Relaxed structures from a DFT study of the aqueous cleavage of the Si-O bond of SiF3-OSi(OH)3 (a cluster model of SiO2) by water; no further explicit waters

They can include metastable forms and fragments. Learned potentials proposed many of the starting structures.

The reactants' complex (3 F, 5 H, 5 O and 2 Si atoms, singlet), relaxed in B3LYP-D4 in a continuum of water:
15
pbc="F F F"
O -1.418 0.961 -0.73
Si -1.23 0.376 0.764
O -1.495 1.501 1.911
O -2.293 -0.832 1.007
O 0.307 -0.196 0.922
Si 1.746 -0.72 0.553
F 1.73 -2.051 -0.306
F 2.622 0.352 -0.217
F 2.551 -1.07 1.876
O 0.445 -0.024 -2.345
H -0.779 0.636 -1.424
H -0.925 2.285 1.952
H -2.371 -1.236 1.885
H 0.978 0.642 -2.807
H 0.132 -0.623 -3.042

The products' complex (3 F, 5 H, 5 O and 2 Si atoms, singlet), relaxed in B3LYP-D4 in a continuum of water:
15
pbc="F F F"
O 1.175 0.218 -2.676
Si 0.005 0.371 -1.553
O -0.591 -1.069 -1.028
O -1.097 1.285 -2.329
O 0.507 0.973 -0.123
Si 0.106 -0.371 2.562
F -0.041 -0.951 4.037
F -0.639 1.032 2.596
F 1.658 -0.08 2.388
O -0.506 -1.452 1.577
H 1.973 -0.288 -2.462
H -1.001 -1.706 -1.633
H -1.91 1.54 -1.867
H 0.92 1.847 -0.072
H -0.559 -1.35 0.585

An intermediate (3 F, 5 H, 5 O and 2 Si atoms, singlet), relaxed in B3LYP-D4 in a continuum of water:
15
pbc="F F F"
O 0.861 0.886 2.356
Si 0.207 1.068 0.878
O -1.407 0.789 0.81
O 0.477 2.597 0.402
O 0.807 -0.03 -0.158
Si 0.641 -1.145 -1.323
F 0.83 -2.713 -1.008
F -0.099 -0.793 -2.712
F 2.154 -0.973 -1.949
O -1.197 -1.449 -0.613
H 0.886 0.01 2.769
H -2.041 1.25 1.379
H 1.349 3.001 0.526
H -1.6 -0.676 -0.142
H -1.867 -1.819 -1.213

An intermediate (3 F, 5 H, 5 O and 2 Si atoms, singlet), relaxed in B3LYP-D4 in a continuum of water:
15
pbc="F F F"
O 2.021 0.67 0.395
Si 0.99 -0.501 0.844
O 0.115 -0.17 2.171
O 1.811 -1.878 1.069
O -0.034 -0.907 -0.44
Si -1.345 0.305 -1.321
F -2.432 -0.828 -0.97
F -0.532 -0.01 -2.673
F -2.417 1.334 -2.025
O -0.775 1.336 -0.185
H 1.662 1.554 0.217
H -0.466 0.607 2.152
H 2.516 -1.936 1.731
H 0.026 -1.81 -0.8
H -1.141 2.234 -0.165
